First-principles data

| crystal | symmetry | theory | remark | E_f [eV atom⁻¹] |
|---|---|---|---|---|
| BaSrAs₄O₁₂ | P2/m, No. 10 | DFT-PBEsol | - | -1.82 |
| TaWS₂Se₂ | P-6m2, No. 187 | PET-OMat-S (machine-learned potential) | doubtful: it includes the strain energy of another functional's geometry | -0.74 |
| Ta₄Nb₂C₃N₃ | P-62m, No. 189 | DFT-PBEsol | - | -0.84 |
| CsBeCrF₆ | P2₁/m, No. 11 | PBE+U | - | -3.18 |
| Ta₂Nb₄C₃ | Cm, No. 8 | DFT (LDA) | - | -0.57 |
| Ag₂InSn | P3m1, No. 156 | DFT-PBEsol | - | 0.05 |
| Ga₃Al₃As₂Sb₄ | Cm, No. 8 | MS2 | doubtful: it includes the strain energy of another functional's geometry | -0.25 |
| InGaSbBr | P3m1 | rev-vdW-DF2 | - | -0.21 |
| CuGaC | F-43m | PET-OMAD-S (machine-learned potential) | - | 0.72 |
| K₂LiTe₃ | Cmcm, No. 63 | DFT-PBEsol | - | -0.74 |
| TiMo₇ | P2/m, No. 10 | DFT-PBE | - | -0.07 |
| Rb2K2PCl | R-3m | PET-OMat-S (machine-learned potential) | - | -0.75 |
| SnReS2Se2 | P3m1 | MACE-MPA-0 (machine-learned potential) | doubtful: it includes the strain energy of another functional's geometry | -0.06 |
| Cd₂MoSiO₆ | Fm-3m, No. 225 | DFT-r2SCAN | doubtful: it includes the strain energy of another functional's geometry | -1.78 |
| GeSi9 | I-4 | DFT-PBE | doubtful: it includes the strain energy of another functional's geometry | 0.02 |
| TiNbSi₂ | Immm, No. 71 | DFT-r2SCAN | - | -0.46 |